Computed values

Calculations on the initial uptake of tricarbonyl(trimethylenemethane)ruthenium with no inhibitor on bare W(110) versus amorphous SiO2 with 4.1 OH per nm² (precursor at 10 Pa) with transition-state theory on r²SCAN+rVV10 (no better than guessing on published processes) (remark: this method missed its lab check on sticking probabilities; first steps on ideal surfaces, not a film's selectivity; one patch of a glass that a learned potential made; the reference surface relaxed to a lower form; the slab has a lower form; this approach missed its lab check on selectivity; uptake on W(110) may be too high) yield a log10 of the uptake rate on W(110) over that on SiO2 (150 °C) of 7.6.